First-principles data

Compound, Space group, System, Theory, Remark, Result
(110) HgGeSb2 surface, #122, 9.0 Å thick, GAM, -, electron affinity (EA) 4.36 eV
(10-10) MgLaCu2 surface, #194, 7.9 Å thick, HSE03, -, computed energy gap 0.00 eV
ordered LaAg2In0.5Ga1.5, #115, "neutral Ga vacancy (4-fold site), 30-atom host supercell", PBEsol, -, DOS within ~0.4 eV of E_F 0.644 states/eV per atom
dicopper trioxide (Cu2O3), #43, "(110) facet, 3.7 Å thick", mBEEF, doubtful: it includes the strain energy of another functional's geometry, specific surface energy 1.50 J/m²
PbSiGe16C2, Pm, -, GFN1-xTB (tight binding), -, DOS within ~0.4 eV of E_F 0.284 states/eV per atom; excess enthalpy over a mechanical mixture of R3m SiGe8C and R3m PbGe8C -18.61 meV atom⁻¹
Zn2Cd4S5Se, #1, -, SG4, -, E_form -0.60 eV per atom
(110) Ta2MoCo surface, #123, 6.7 Å thick, PBEsol, -, DOS within ~0.2 eV of E_F 0.964 states/eV per atom
Pt5Zn3, #65, -, PBEsol, -, K_0 222 GPa
Na9Ta2VTe12, #156, -, PET-MAD-S 1.6 (machine-learned potential), -, Debye temperature (elastic) 126.0 K
(010) CsLiCdO2 surface, #2, 16.9 Å thick, r2SCAN+D4, -, valence band maximum below the vacuum level 3.80 eV
NaBa3RuO6, R-3c, "Cs substituting for Ba, 1 in 12", r²SCAN, not the ground state, total spin magnetic moment of the cell 11 μ_B; highest spin magnetic moment among all atomic sites 1.655 μ_B
TaPd8, I4/mmm, -, PET-MAD-S 1.6 (machine-learned potential), -, atomic volume 15.1 Å³/atom